Simulation summary

When an excess Sn atom in non-crystalline Ta75Si25 (starting positions at the largest voids, after relaxation, mean over sites) is calculated with r2SCAN (remark: a learned potential made the glass), the Bader charge of Sn (at the easiest hop's saddle) is -0.53 e, the Bader volume of Sn (at the easiest hop's saddle) is 20.1 Å³, the magnetic moment of Sn (at the easiest hop's saddle) is 0.0 μB and the distance from Sn to its nearest atom (at the easiest hop's saddle) is 2.60 Å.
We ran r²SCAN on r²SCAN+rVV10 geometries on 2H-stacked MoS2 (P63/mmc) in which phosphorus substitutes for 1% of the sulfur atoms (impurity density 3.7×10²⁰ cm⁻³) (bulk layered material, ordered neutral dopants, lattice constants fixed at pristine r2SCAN+rVV10 values, SOC neglected) (remark: the same calculation in HSE06 missed its lab check) and found that its optical effective mass along c (undoped host with as many holes in rigid bands) is 0.913 m_e and its optical effective mass perpendicular to c (undoped host with as many holes in rigid bands) is 0.734 m_e.